Simulation summary

## delafossite copper indium oxide, (11-20) slab, slab thickness = 8.4 Å
DFT (PBE) results
mean distance to the nearest neighbour: 1.917 Å
distance between the film's outermost nuclei: 6.700 Å
shortest distance between two atoms: 1.825 Å

## Heusler InAg2Li (Fm-3m), (110) slab, slab thickness = 7.1 Å
DFT (PBE) results
remark: doubtful: the cell's symmetry or starting geometry may have kept it from a lower structure
mean distance to the nearest neighbour: 2.808 Å
distance between the film's outermost nuclei: 5.000 Å
shortest distance between two atoms: 2.759 Å

## L11 NiCu (R-3m), (10-10) surface, 5.6 Å film
DFT (LDA) results
mean distance to the nearest neighbour: 2.382 Å
distance between the film's outermost nuclei: 4.730 Å
shortest distance between two atoms: 2.325 Å

## hexagonal ZrHf5 (P-6m2), (11-20) slab, slab thickness = 7.9 Å
DFT (PBEsol) results
mean distance to the nearest neighbour: 2.985 Å
distance between the film's outermost nuclei: 6.097 Å
shortest distance between two atoms: 2.969 Å

## zincblende indium(III) nitride, (110) slab, slab thickness = 10.6 Å
DFT (PBEsol) results
mean distance to the nearest neighbour: 2.120 Å
distance between the film's outermost nuclei: 8.930 Å
shortest distance between two atoms: 2.061 Å

## InBAs2 (R3m), (11-20) surface, 3.8 Å film
DFT (PBEsol) results
mean distance to the nearest neighbour: 2.149 Å
distance between the film's outermost nuclei: 2.858 Å
shortest distance between two atoms: 1.984 Å

## rhombohedral Mn3VO8 (R-3m), ultrathin sheet, 2-layer-thick film
PBE+D3(BJ) results
mean distance to the nearest neighbour: 1.919 Å
height between the outermost atoms: 6.525 Å
mean spacing of the layers: 4.598 Å

## monoclinic AsPTe3 (C2/m), ultrathin sheet, 2-layer-thick film
r²SCAN+D3(BJ) results
mean distance to the nearest neighbour: 2.644 Å
height between the outermost atoms: 13.40 Å
mean spacing of the layers: 7.260 Å

## rhombohedral CdGeCl6 (R3), ultrathin sheet, 2-layer-thick film
PBE+D3(BJ) results
mean distance to the nearest neighbour: 2.369 Å
height between the outermost atoms: 8.572 Å
mean spacing of the layers: 5.814 Å

## orthorhombic boron antimonide (Fmm2), ultrathin sheet, 1L
rev-vdW-DF2 results
mean distance to the nearest neighbour: 2.150 Å
height between the outermost atoms: 0.000 Å
lattice constant a: 3.725 Å

## indium(III) arsenide, film, in (110) orientation,, t ≈ 9 Å, outermost As atoms replaced with Sb
DFT (PBEsol) results
mean distance to the nearest neighbour: 2.651 Å
height between the outermost atoms: 7.533 Å
distance from a replaced site to the nearest atom of the rest of the film: 2.763 Å

## wolframite-type scandium tantalate, (001) slab, slab thickness = 10.2 Å
DFT (PBEsol) results
mean distance to the nearest neighbour: 1.929 Å
distance between the film's outermost nuclei: 9.336 Å
shortest distance between two atoms: 1.839 Å

## orthorhombic PtCo (Pmma), (001) slab, slab thickness = 4.6 Å
DFT (PBEsol) results
mean distance to the nearest neighbour: 2.553 Å
distance between the film's outermost nuclei: 2.720 Å
shortest distance between two atoms: 2.553 Å

## orthorhombic SnCoSc (Fmmm), (110) slab, slab thickness = 4.6 Å
DFT (PBEsol) results
mean distance to the nearest neighbour: 2.416 Å
distance between the film's outermost nuclei: 3.765 Å
shortest distance between two atoms: 2.271 Å

## orthorhombic Al2CuAg (Pmmm), (110) slab, slab thickness = 8.2 Å
DFT (PBEsol) results
mean distance to the nearest neighbour: 2.592 Å
distance between the film's outermost nuclei: 6.330 Å
shortest distance between two atoms: 2.497 Å

## monoclinic Ni2Co3Si10 (C2/m), (001) slab, slab thickness = 8.1 Å
DFT (PBE) results
mean distance to the nearest neighbour: 2.301 Å
distance between the film's outermost nuclei: 7.170 Å
shortest distance between two atoms: 2.270 Å